Simulation summary

Formula; Space group; Functional; Result
Ca2C2H; #15; r²SCAN; "hydrogen electric field gradient (Vzz) -0.27 ×10²¹ V/m²; EFG asymmetry parameter η at the H site 0.13; modulus of the hydrogen nuclear quadrupole coupling e²Qq/h 0.019 MHz; highest H NQR frequency 0.015 MHz"
FrCm(SeO4)2; P-3; r²SCAN; "francium electric field gradient (Vzz) 13.9 ×10²¹ V/m²; EFG asymmetry parameter η at the Fr site 0.00; selenium electric field gradient (Vzz) -6.01 ×10²¹ V/m²; EFG asymmetry parameter η at the Se site 0.00"